With SCAN, we obtain for Hf2S3 (hafnium sulfide) in C2/m an electronic density of states near the Fermi level (within about 0.2 eV) of 0.397 states/eV per atom.

With HSE06, we obtain for Sc3AlO (scandium aluminum oxide) in Pm-3m an electronic density of states near the Fermi level (within about 0.2 eV) of 0.482 states/eV per atom.

With LDA, we obtain for Sc5SiSeS3 in Cm (-3.6% biaxial strain in the (010) plane) an electronic density of states near the Fermi level (within about 0.2 eV) of 0.408 states/eV per atom.

Calculations on CrMoFe2As4 (chromium molybdenum iron arsenide) in Pm with HISS yield an electronic density of states near the Fermi level (within about 0.2 eV) of 0.227 states/eV per atom, a spin polarisation near the Fermi level of 40.97 % and a maximum site-projected spin moment of 3.270 μ_B.

With optB88-vdW, we obtain for Ti3SnO (titanium tin oxide) in Pm-3m an electronic density of states near the Fermi level (within about 0.2 eV) of 1.174 states/eV per atom, a spin polarisation near the Fermi level of -0.36 % and a maximum site-projected spin moment of 0.657 μ_B.

Calculations on hcp aluminum in P6_3/mmc (+1.8% shear strain between [0001] and [11-20]) with HSE06 yield an electronic density of states near the Fermi level (within about 0.2 eV) of 0.355 states/eV per atom and a ⟨v_F⟩ of 16.71 10⁵ m/s.

Calculations on Ti2PtSe6 (titanium platinum selenide) in C2/m with r2SCAN+D3(BJ) yield an electronic density of states near the Fermi level (within about 0.2 eV) of 0.094 states/eV per atom.

With PBEsol, we obtain for LiLaRu2O6 in P4/mmm an electronic density of states near the Fermi level (within about 0.2 eV) of 0.686 states/eV per atom.

Calculations on YNi2B2 (yttrium nickel boride) in Fddd (+2% uniaxial strain along [001]) with v2-sregTM yield an electronic density of states near the Fermi level (within about 0.2 eV) of 0.603 states/eV per atom.

Calculations on K3OsS4 (potassium osmium sulfide) in I4/mmm (on the lattice of Rb3OsS4) with PBEsol yield an electronic density of states near the Fermi level (within about 0.2 eV) of 0.728 states/eV per atom, a spin polarisation near the Fermi level of 38.48 % and a maximum site-projected spin moment of 0.563 μ_B.

Calculations on intermetallic MnIr3Al2 in P4/mmm with PBEsol (remark: not the ground state) yield an electronic density of states near the Fermi level (within about 0.2 eV) of 0.401 states/eV per atom, a spin polarisation near the Fermi level of 81.62 %, a maximum site-projected spin moment of 3.551 μ_B, a MCA energy (positive for easy-axis anisotropy) of -0.574 meV atom⁻¹ and a K_u of -6.821 MJ/m³.

Calculations on intermetallic CaRh5 in P6/mmm with SCAN yield an electronic density of states near the Fermi level (within about 0.2 eV) of 1.337 states/eV per atom.